First-principles data

When CaMg5Bi3 (P63/mmc) is calculated with r2SCAN meta-GGA, the total magnetic moment per atom is 0.00 Bohr magnetons per atom.
When monoclinic CuMg4V2O10 (C2/m) is calculated with HSE06 hybrid DFT, the total magnetic moment per atom is 0.00 Bohr magnetons per atom.
We ran r²SCAN+rVV10 on CrTi3Se6S2 (Cm) (remark: the magnetic order is undecided) and found that its total magnetic moment per atom is 0.22 Bohr magnetons per atom.
We ran HSE06 hybrid DFT on triclinic LiSrLa5Mo2Tc3O18 (P1) and found that its total magnetic moment per atom is 0.10 Bohr magnetons per atom.
When tetragonal Ni4SiB (P4/nbm) is calculated with r2SCAN meta-GGA, the total magnetic moment per atom is 0.00 Bohr magnetons per atom.
We ran r2SCAN meta-GGA on tetragonal Ba3RhNb4O15 (P4/mbm) (remark: the magnetic order is undecided) and found that its total magnetic moment per atom is 0.04 Bohr magnetons per atom.
When BaVO3 (P63/mmc) is calculated with r2SCAN meta-GGA (remark: the magnetic order is undecided), the total magnetic moment per atom is 0.00 Bohr magnetons per atom.
We ran r2SCAN meta-GGA on orthorhombic Li2Nb3O3 (Amm2) and found that its total magnetic moment per atom is 0.00 Bohr magnetons per atom.